An Au interstitial in alpha-quartz SiO<sub>2</sub> (charge 0, spin 1/2, about C1 symmetry) was studied in PBEsol on HSE06 geometries (remark: this charge is never the stable one), where its net spin on all the Au atoms equals 0.41 electrons, its net spin on all the O atoms equals 0.51 electrons and its net spin on all the Si atoms equals 0.08 electrons.
Within r2SCAN on HSE06 geometries, Au replacing Si in β-Si<sub>3</sub>N<sub>4</sub> (charge +1, spin 1, about C1 symmetry) is found to have a net spin on all the Au atoms of 0.36 electrons, a net spin on all the N atoms of 1.60 electrons and a net spin on all the Si atoms of 0.04 electrons.
Au on Si's site in diamond cubic Si (Fd-3m) (charge 0, spin 1/2, about C1 symmetry) was studied in r2SCAN on HSE06 geometries (remark: not the lowest state that a search found; the ground state is unsure), where its net spin on all the Au atoms equals 0.16 electrons and its net spin on all the Si atoms equals 0.84 electrons.
Within r2SCAN on HSE06 geometries, Au replacing Hf in baddeleyite-type HfO<sub>2</sub> (charge -2, spin 1/2, about C1 symmetry) is found to have a net spin on all the Au atoms of 0.52 electrons, a net spin on all the Hf atoms of 0.03 electrons and a net spin on all the O atoms of 0.45 electrons.